Simulation summary

| crystal | symmetry | case | functional | remark | ¹⁷O isotropic hyperfine coupling constant [MHz] | ¹⁷O anisotropic HFCC A_aniso (A∥ = A_iso + 2A_aniso) [MHz] |
|---|---|---|---|---|---|---|
| α-quartz GeO2 | P3121 | Y on Ge's site next to Y on Ge's site, charge -1, spin 1/2, about C1 symmetry, nucleus: O with 2 Ge at 1.77 to 1.93 Å and 1 Y at 2.37 Å, part of the defect, 2.42 Å from the atom with the most spin | r2SCAN on HSE06 geometries | this charge is never the stable one; in a test radical the isotropic part was over 25% off the all-electron value | -10.1 | -11.4 |